Calculations on Au3GaAl8 intermetallic [I4/mmm, no. 139] with r2SCAN meta-GGA yield an average volume per atom of 18.0 Å³ per atom.
Calculations on Al3I2Li5Se6 [I-43m, no. 217] with HSE06 hybrid DFT yield a computed min. direct gap of 3.89 eV.
Calculations on TlIn3P4 [P-43m] with r2SCAN+rVV10 yield an average volume per atom of 25.9 Å³ per atom.
Experiment gives PbS (Fm-3m) a cohesive energy of 574.2 kJ/mol (298.15 K, atomisation enthalpy at 298 K). Experiment gives PbS (rock salt, Fm-3m) a density of 7.6 g/cm³ (300 K). With r2SCAN+rVV10, we obtain for the lead sulfide PbS [Pnma, no. 62] a density ρ of 7.58 g/cm³, a formation energy ΔEcp relative to the most competing phases of 14 meV/atom and a cohesion energy of 3.75 eV/atom.
Calculations on V4Au2C3 [R-3m] with r2SCAN meta-GGA yield a density ρ of 10.25 g/cm³, a formation energy ΔEcp relative to the most competing phases of 45 meV/atom, a cohesion energy of 5.84 eV/atom and a total density of states (TDOS) at EF of 0.40 per eV per atom.
Calculations on B10N4O9 [Amm2, no. 38] with r2SCAN meta-GGA yield a density ρ of 1.87 g/cm³, a formation energy ΔEcp relative to the most competing phases of 15 meV/atom and a cohesion energy of 6.76 eV/atom.
With r2SCAN+rVV10, we obtain for the nickel gallium fluoride NiGaF7 [P-1, no. 2] a density ρ of 4.42 g/cm³, a formation energy ΔEcp relative to the most competing phases of 58 meV/atom and a cohesion energy of 3.72 eV/atom.
Calculations on AuAl [P21/m] with DFT-LDA yield a total magnetic moment per atom of 0.00 Bohr magnetons per atom.
With r2SCAN0, we obtain for the barium calcium mercury bromide Ba7Ca16HgBr48 [P3, no. 143] a density ρ of 3.60 g/cm³ and a formation energy ΔEcp relative to the most competing phases of 29 meV/atom.
Calculations on O2SSeZr2 [P4mm, no. 99] with r2SCAN+rVV10 yield an average volume per atom of 15.9 Å³ per atom.
Calculations on the silver copper selenide AgCu2Se2 [P-421m, no. 113] with r2SCAN meta-GGA yield a ΔHf of -0.16 eV/atom.
Calculations on the (110) surface of yttrium nickel oxide YNi7O12 [Im-3, no. 204] with r2SCAN meta-GGA yield a H adsorption energy (r2SCAN) of -1.88 eV, a S adsorption energy (r2SCAN) of -0.42 eV and a r2SCAN adsorption energy of H relative to that of S of -1.46 eV.
With r2SCAN meta-GGA, we obtain for the (112) surface of GeN2Zn [P-4m2, no. 115] an ionisation energy of 5.93 eV.
Calculations on the (110) surface of Al4Cr2GaO18V5 [P-1, no. 2] with r2SCAN meta-GGA yield a surface energy of 1.52 J/m^2.
With r2SCAN meta-GGA, we obtain for Pt3PbSn5 intermetallic [C2/c, no. 15] a ΔHf of -0.39 eV/atom.
With HSE06 hybrid DFT, we obtain for ZnBeSi2N4 [Pmn21] a computed bandgap energy of 5.62 eV.
Calculations on LiRh4InGa4 intermetallic [P4/m, no. 83] with r2SCAN+rVV10 yield a bulk modulus K of 158 GPa.
Calculations on the (011) surface of SbTeZn [Pnma, no. 62] with r2SCAN meta-GGA yield a surface energy of 0.15 J/m^2.
Calculations on RbBa2Pt8 intermetallic [Cm, no. 8] with r2SCAN meta-GGA yield a modulus of elasticity in tension of 137 GPa.
With r2SCAN meta-GGA, we obtain for the (20-1) surface of N3O2Ti8 [C2/m, no. 12] a surface energy of 1.61 J/m^2.
Calculations on the sodium silver manganese chloride Na4Ag2MnCl8 [C2/m, no. 12] with r2SCAN+rVV10 yield a computed bandgap energy of 3.42 eV.
Calculations on Ca2HgO4 [C2/m, no. 12] with HSE06 hybrid DFT yield a computed min. direct gap of 3.41 eV and a computed band gap including spin-orbit coupling of 3.29 eV.
Calculations on the (110) surface of iron cobalt aluminum silicide FeCoAlSi [F-43m, no. 216] with PET-MAD, on structures that it relaxed and DFT didn't (remark: on (110), O next to Al and Fe, H to Fe) yield a H2O dissociation barrier from the adsorbed state, with energies and relaxed structures from a machine-learned interatomic potential of 0.51 eV and a transition-state energy ETS for dissociative adsorption of H2O (ML force field for both relaxation and energies) of -0.02 eV.
With an optimally tuned hybrid (PBE-based, with a spin-orbit correction), we obtain for CsY2CuSe4 [Cmcm] a computed direct–fundamental bandgap difference (optimally tuned hybrid functional) of 0.21 eV.